Simulation summary

a-Y₂Si₂O₇, reaction Si-O + H2O → Si-OH + H-O of one molecule with one Si-O bond, at one 1.62 Å bond picked for a low transition state, with the attacked Si bonded to 4 O, and the leaving O to 1 Si and 2 Y at angles of 94° and 126° to the bond / r²SCAN+rVV10 (remark: a learned potential made the glass; other bonds change too) / zero-point correction ΔE_ZPE for the intact molecule adjacent to the bond before reaction (vs. isolated molecule and pristine glass) 0.11 eV